First-principles data

When β-Si3N4(0001) with 6.0 NH2 and 6.0 NH per nm², in which Cl has replaced 6.0 NH2 per nm² (1.50 nm^2 surface supercell) is calculated with rev-vdW-DF2//r²SCAN+rVV10, the change in the vacuum level from the unmodified surface, with potentials aligned deep in the slab is 2.17 eV.
We ran HSE06//r²SCAN+rVV10 on TiO2(101) (anatase, initially bare) after HCl adsorption to a surface coverage of 3.4 per square nanometer (1.16 nm^2 surface supercell) and found that its change in the vacuum level from the unmodified surface, with potentials aligned deep in the slab is 0.73 eV.
When the surface of amorphous InGaZnO4, initially clean, on which O atoms at an areal density of 3.4 nm⁻² have each been replaced with 2 Cl (1.16 nm^2 surface supercell) is calculated with r²SCAN+rVV10 (remark: a rebuilt layer, which a real surface needn't reach; one patch of a glass that a learned potential made), the change in the vacuum level from the unmodified surface, with potentials aligned deep in the slab is 0.45 eV.
We ran rev-vdW-DF2//r²SCAN+rVV10 on initially bare bixbyite In2O3(111), after adsorbing 6.8 H per nm² (1.78 nm² cell) (remark: a rebuilt layer, which a real surface needn't reach; electrons probably enter the slab's conduction band, so it's sensitive to the cell and method) and found that its change in the vacuum level from the unmodified surface, with potentials aligned deep in the slab is -0.98 eV.
When initially pristine α-Al2O3(0001) after substitution of 2 Br for each of 5.1 O atoms per nm² (1.37 nm^2 surface supercell) is calculated with rev-vdW-DF2//r²SCAN+rVV10 (remark: a rebuilt layer, which a real surface needn't reach), the change in the vacuum level from the unmodified surface, with potentials aligned deep in the slab is 2.98 eV.
When surface-hydroxylated bixbyite Y2O3(111) (3.1 × 10¹⁴ bridging OH/cm²) after HF uptake of 1.0 × 10¹⁴ cm⁻² (1.94 nm^2 surface supercell) is calculated with RPBE//r²SCAN+rVV10, the change in the vacuum level from the unmodified surface, with potentials aligned deep in the slab is -0.06 eV.
When AlN(0001) with every outermost Al singly capped (NH2:NH3 = 3:1), following NH2 → F ligand exchange at 6.0 nm⁻² (1.00 nm^2 surface supercell) is calculated with RPBE//r²SCAN+rVV10 (remark: the polar slab has an unscreened field), the change in the vacuum level from the unmodified surface, with potentials aligned deep in the slab is 0.91 eV.
When germanium (100) surface, initially bare with p(2×2) buckled dimers, with 12.5 × 10¹⁴ O atoms/cm² adsorbed (1.28 nm^2 surface supercell) is calculated with HSE06//r²SCAN+rVV10 (remark: a rebuilt layer, which a real surface needn't reach; r2SCAN+rVV10 missed its lab check on level shifts), the change in the vacuum level from the unmodified surface, with potentials aligned deep in the slab is 0.23 eV.
We ran rev-vdW-DF2//r²SCAN+rVV10 on the silicon (110) surface, fully hydrogen-terminated with one H per top Si atom, after adsorbing 4.8 HF per nm² (1.25 nm^2 surface supercell) (remark: a rebuilt layer, which a real surface needn't reach; r2SCAN+rVV10 missed its lab check on level shifts) and found that its change in the vacuum level from the unmodified surface, with potentials aligned deep in the slab is 0.60 eV.
We ran RPBE//r²SCAN+rVV10 on hydroxylated monoclinic HfO2(-111), with 2.3 terminal OH and 2.3 bridging OH per nm², after replacing 1.5 OH per nm² by Br (1.31 nm² cell) and found that its change in the vacuum level from the unmodified surface, with potentials aligned deep in the slab is 0.23 eV.
We ran rev-vdW-DF2//r²SCAN+rVV10 on initially bare InP(110), after adsorbing 8.2 HCl per nm² (1.47 nm² cell) (remark: a rebuilt layer, which a real surface needn't reach; r2SCAN+rVV10 missed its lab check on level shifts) and found that its change in the vacuum level from the unmodified surface, with potentials aligned deep in the slab is 0.82 eV.
When α-quartz SiO2(0001) with 9.7 OH per nm² before adsorption, all in geminal Si(OH)2 pairs, after taking up 2.8 HF per nm² (1.44 nm^2 surface supercell) is calculated with RPBE//r²SCAN+rVV10, the change in the vacuum level from the unmodified surface, with potentials aligned deep in the slab is -0.04 eV.
We ran r²SCAN+rVV10 on a rearranged form of amorphous Ta2O5 with OH, after adsorbing 0.8 HF per nm² (1.27 nm² cell) (remark: one patch of a glass that a learned potential made) and found that its change in the vacuum level from the unmodified surface, with potentials aligned deep in the slab is 0.33 eV.
We ran r²SCAN+rVV10 on initially bare monoclinic ZrO2(-111), after adsorbing 5.3 HBr per nm² (1.33 nm² cell) (remark: a rebuilt layer, which a real surface needn't reach) and found that its change in the vacuum level from the unmodified surface, with potentials aligned deep in the slab is 1.23 eV.
When wurtzite ZnO(10-10) (initially clean) at a coverage of 4.5 HBr/nm² (1.34 nm^2 surface supercell) is calculated with r²SCAN+rVV10, the change in the vacuum level from the unmodified surface, with potentials aligned deep in the slab is 1.04 eV.
We ran HSE06//r²SCAN+rVV10 on the (0001) surface of GaN, three quarters of its topmost gallium atoms capped by OH and the remainder by H2O, following adsorption of 5.7 HCl per square nanometer (1.05 nm^2 surface supercell) (remark: a rebuilt layer, which a real surface needn't reach; the polar slab has an unscreened field; the starting surface has a lower form) and found that its change in the vacuum level from the unmodified surface, with potentials aligned deep in the slab is 0.72 eV.
When the initially bare MgO(100) surface at HF coverage of 0.7 nm⁻² (1.41 nm^2 surface supercell) is calculated with RPBE//r²SCAN+rVV10, the change in the vacuum level from the unmodified surface, with potentials aligned deep in the slab is 0.52 eV.
When initially bare Si0.5Ge0.5(100), with buckled dimers (p(2×2)), after adsorbing 6.5 HF per nm² (1.23 nm^2 surface supercell) is calculated with rev-vdW-DF2//r²SCAN+rVV10 (remark: a rebuilt layer, which a real surface needn't reach; one random arrangement of the alloy; r2SCAN+rVV10 missed its lab check on level shifts), the change in the vacuum level from the unmodified surface, with potentials aligned deep in the slab is 0.64 eV.
When the clean C(100)-(2×1) surface of diamond, with symmetric dimers, after uptake of 23.7 F atoms/nm² (1.01 nm^2 surface supercell) is calculated with RPBE//r²SCAN+rVV10 (remark: a rebuilt layer, which a real surface needn't reach; r2SCAN+rVV10 missed its lab check on level shifts; r2SCAN+rVV10's magnetism here may be an artefact), the change in the vacuum level from the unmodified surface, with potentials aligned deep in the slab is 1.60 eV.